Simulation summary

wurtzite aluminium nitride, antisite Al on the N sublattice, overall spin moment 1 μB when the defect charge is -1, 0 μB when it is -2 by HSE06 hybrid DFT (remark: such values missed their lab check) => Franck–Condon relaxation energy in charge state -1 after a vertical transition from charge state -2 0.67 eV, S (q = -1, from the q = -2 geometry) 13, energy of the effective phonon mode at charge -1, 1D configuration coordinate for the -1/-2 transition 43 meV, Franck–Condon relaxation energy in charge state -2 after a vertical transition from charge state -1 0.66 eV, S (q = -2, from the q = -1 geometry) 12, energy of the effective phonon mode at charge -2, 1D configuration coordinate for the -1/-2 transition 43 meV
3C-SiC (F-43m), B on Si's site, net spin 1 μB at charge 0 and 0 μB at charge -1 by DD-r2SCAN (remark: from an extrapolated curve; such values missed their lab check) => Franck–Condon relaxation energy in charge state 0 after a vertical transition from charge state -1 0.76 eV, S (q = 0, from the q = -1 geometry) 16
α-quartz silicon(IV) oxide, pair made of a C-for-O substitution and interstitial Li, μ_tot(q = +2) = 1 μB, μ_tot(q = +1) = 2 μB, q = +1 in a metastable atomic configuration by r2SCAN meta-GGA (remark: one charge is never the lowest (negative U); the pair isn't bound at some charges; from an extrapolated curve; such values missed their lab check) => Franck–Condon relaxation energy in charge state +1 after a vertical transition from charge state +2 3.21 eV
rutile (titanium(IV) oxide), vanadium-for-Ti substitution, overall spin moment 1 μB when the defect charge is 0, 2 μB when it is -1 by r2SCAN meta-GGA (remark: depends on the cell's size; from an extrapolated curve; such values missed their lab check) => Franck–Condon relaxation energy in charge state -1 after a vertical transition from charge state 0 0.76 eV, S (q = -1, from the q = 0 geometry) 23
monoclinic hafnium(IV) oxide (P2_1/c), pair made of a W-for-Hf substitution and the O vacancy, O site surrounded by 3 Hf atoms averaging 2.08 Å away, m_tot(q = +3) = 1 μB, m_tot(q = +2) = 2 μB by r2SCAN meta-GGA (remark: the spin is unsure; the pair isn't bound at some charges; such values missed their lab check) => Franck–Condon relaxation energy in charge state +3 after a vertical transition from charge state +2 0.97 eV, S (q = +3, from the q = +2 geometry) 23, energy of the effective phonon mode at charge +3, 1D configuration coordinate for the +3/+2 transition 36 meV, Franck–Condon relaxation energy in charge state +2 after a vertical transition from charge state +3 0.96 eV, S (q = +2, from the q = +3 geometry) 22, energy of the effective phonon mode at charge +2, 1D configuration coordinate for the +3/+2 transition 35 meV
indium gallium zinc oxide (InGaZnO4) (P2/m), pair made of antisite Ga on the Zn sublattice and a native O interstitial, ordered cations, spin moment of 1 μB in the 0 charge state and 0 μB in the -1 charge state by HISS (remark: one charge is never the lowest (negative U); such values missed their lab check) => Franck–Condon relaxation energy in charge state 0 after a vertical transition from charge state -1 1.46 eV, S (q = 0, from the q = -1 geometry) 47, energy of the effective phonon mode at charge 0, 1D configuration coordinate for the 0/-1 transition 28 meV, Franck–Condon relaxation energy in charge state -1 after a vertical transition from charge state 0 2.01 eV, S (q = -1, from the q = 0 geometry) 62, energy of the effective phonon mode at charge -1, 1D configuration coordinate for the 0/-1 transition 30 meV
c-boron nitride, Mg-for-B substitution, overall spin moment 2 μB when the defect charge is +1, 1 μB when it is 0 by HISS (remark: from an extrapolated curve; such values missed their lab check) => Franck–Condon relaxation energy in charge state +1 after a vertical transition from charge state 0 0.45 eV, S (q = +1, from the q = 0 geometry) 4.4
c-elemental silicon, pair made of a substitutional Zn atom and interstitial C, overall spin moment 1 μB when the defect charge is +1, 0 μB when it is 0 by r2SCAN meta-GGA (remark: it has rearranged away from the named sites; the same atoms are lower as another defect; such values missed their lab check) => Franck–Condon relaxation energy in charge state +1 after a vertical transition from charge state 0 0.22 eV, S (q = +1, from the q = 0 geometry) 20, energy of the effective phonon mode at charge +1, 1D configuration coordinate for the +1/0 transition 11 meV, Franck–Condon relaxation energy in charge state 0 after a vertical transition from charge state +1 0.25 eV, S (q = 0, from the q = +1 geometry) 22, energy of the effective phonon mode at charge 0, 1D configuration coordinate for the +1/0 transition 11 meV